At the LDA level, a MgTi2C(11-20) slab (R3m, no. 160) (9.2 Å thick film) shows a work function of 3.49 eV.
According to PBEsol, a Sc2TiAs3(110) slab (I4/mmm, no. 139) (8.0 Å thick film) has a work function of 3.99 eV.
According to SG4, a (001) film of Ti5WRu6 (about 13 Å thick ({110} on the underlying cubic axes), with Ir for the outermost Ru) has a work function of 4.33 eV.
At the PBEsol level, a Hf2ZrCoCu2Al3(010) slab (Amm2, no. 38) (22.3 Å thick film) shows a work function of 3.62 eV.
At the PBEsol level, a Zr3AlN(110) slab (Cmcm, no. 63) (6.4 Å thick film) shows a work function of 3.43 eV.
At the r2SCAN level, a Sr2Sb(100) slab (I4/mmm, no. 139) (7.4 Å thick film) shows a work function of 2.63 eV.
At the mBEEF level, an In6Al7(10-11) slab (R-3m, no. 166) (14.3 Å thick film) shows a work function of 4.28 eV.
According to PBEsol, a Pt3AuZn4(110) slab (P4/mmm, no. 123) (6.0 Å thick film) has a work function of 4.80 eV.
At the PBEsol level, a (110)-oriented film of TiMnRhGe (about 13 Å thick, with lead in place of the outermost germanium) shows a work function of 4.11 eV.
At the HSEsol level, a Mn6Ge2P(10-10) slab (P-62m, no. 189) (21.9 Å thick film) shows a work function of 4.32 eV.
According to HSE06, a V2W(10-10) slab (P-3m1, no. 164) (11.0 Å thick film) has a work function of 3.92 eV.
At the r2SCAN+SOC level, a SrLaPt2P2(11-20) slab (P-3m1, no. 164) (4.1 Å thick film) shows a work function of 3.50 eV.
At the HISS level, a VSn(10-11) slab (P6/mmm, no. 191) (7.6 Å thick film) shows a work function of 4.38 eV.
At the r2SCAN level, the (10-10) surface of La2Pd6Al (P-3m1) (5.0 Å film) shows a work function of 3.61 eV.
At the optPBE-vdW level, a MnCo4(101) slab (I4/m, no. 87) (8.7 Å thick film) shows a work function of 4.62 eV.
At the HSE06 level, a BaPdGe3(100) slab (I4mm, no. 107) (9.1 Å thick film) shows a work function of 3.72 eV.
According to r2SCAN+SOC, a ScAuAgGa(110) slab (F-43m, no. 216) (6.9 Å thick film) (remark: doubtful: the cells may differ in a second way, such as a distortion that only some of them made, so their differences needn't come from the stated change) has a work function of 4.15 eV.
At the r2SCAN+D3(BJ)-ATM level, a TiCu2(10-10) slab (P6/mmm, no. 191) (10.9 Å thick film) shows a work function of 4.81 eV.
According to PBEsol, a ScFe4P2(001) slab (P4_2/mnm, no. 136) (8.8 Å thick film) has a work function of 4.40 eV.
According to PBEsol, the (11-20) surface of HfZrCS (R3m) (8.4 Å film) has a work function of 3.54 eV.
At the r2SCAN level, a CaPd2Sb(110) slab (Pnma, no. 62) (7.8 Å thick film) shows a work function of 4.16 eV.
At the HSE03 level, a NiSiP2(11-20) slab (P3m1, no. 156) (8.6 Å thick film) shows a work function of 5.18 eV.
At the PBEsol level, the (11-20) surface of Zr2GaN (R3m) (8.1 Å film) shows a work function of 3.05 eV.
At the HSE06 level, a ZrNb2CN2(10-10) slab (P-3m1, no. 164) (10.9 Å thick film) shows a work function of 4.10 eV.
According to PBEsol, the (110) surface of GaSn2Sb (I-42d) (4.5 Å film) has a work function of 4.32 eV.
According to HSE06, the (001) surface of NiAuSn4 (P21/c) (6.6 Å film) has a work function of 4.39 eV.
At the r2SCAN level, a V3Mo2Rh(101) slab (P4/mmm, no. 123) (5.7 Å thick film) shows a work function of 3.77 eV.
According to HSE06, the (110) surface of Fe5Co3PdNi (P4mm) (5.7 Å film) has a work function of 4.76 eV.
According to PBEsol, a (11-20) film of SrLaZn2Si2 (about 8 Å thick (on the ordered crystal's own axes), with Gd for the outermost La) has a work function of 3.52 eV.
At the LDA level, the (110) surface of MnCu3Al4 (P4/mmm) (10.3 Å film) shows a work function of 4.65 eV.
According to HSE06, a Mg2ZrRh(100) slab (I4/mmm, no. 139) (4.3 Å thick film) has a work function of 3.62 eV.
According to r2SCAN, a ScTiIrNi(110) slab (F-43m, no. 216) (6.6 Å thick film) has a work function of 3.98 eV.